First-principles data

| compound | space group | system | theory | remark | result |
|---|---|---|---|---|---|
| Mo4Ru5Rh3Co4 | Fmm2 | - | r2SCAN | doubtful: it includes the strain energy of another functional's geometry | formation energy referenced to the Pmm2 phases of MoRu2Co and MoRh2Co -0.535 meV per atom |
| (110) Sc4AuSe3 surface | P2/c | 9.8 Å thick | PBEsol | - | density of states within about 0.2 eV of the Fermi energy 0.792 states/eV per atom |
| ordered Sn0.4Ge0.6S0.2Te0.5Se0.3 | Pm | - | WC | - | theoretical band gap Eg 0.0 eV |
| ordered Sr0.125Ca0.875 | Fm-3m | - | HSEsol | - | density of states within about 0.4 eV of the Fermi energy 0.932 states/eV per atom |
| ScCuOS | P4/nmm | - | r2SCAN | - | theoretical band gap Eg 1.9 eV |
| Sr3Bi2 | P-3m1 | - | PET-OMAD-S (machine-learned potential) | - | cell volume per atom 39 Å3/atom |
| Cd5STe4 | Cm | (010) surface, 6.8 Å film | r²SCAN+D4 | - | theoretical direct gap Eg,dir 1.907 eV |
| (11-20) TaVMoC2 surface | R3m | 6.0 Å thick | r²SCAN+SOC | - | density of states within about 0.2 eV of the Fermi energy 0.654 states/eV per atom |
| (100) MgGa2GeN4 surface | I-42m | 9.2 Å thick | PBEsol | - | E_vac − E_VBM 6.0 eV |
| (100) LaRhNiP2 surface | P4/nmm | 8.1 Å thick | r2SCAN | - | work function φ 3.9 eV |
| Cs2KNiF6 | Fm-3m | Cs-site Rb, on 1 of 8 sublattice sites | r2SCAN | - | density of states within about 0.4 eV of the Fermi energy 0.431 states/eV per atom; spin polarization P close to the Fermi level -50.48 %; total spin moment ms of the cell 12 μB; largest local magnetic moment (spin contribution) 2.192 μB |
| Ca4SO3Cl4 | C2 | - | HSE06+D3 | - | density 2.449 g/cc; ⟨dNN⟩ 2.210 Å; a-axis lattice constant 18.81 Å; b 4.364 Å; cell length c 6.680 Å; angle β between the conventional lattice vectors a and c 109.0 degrees |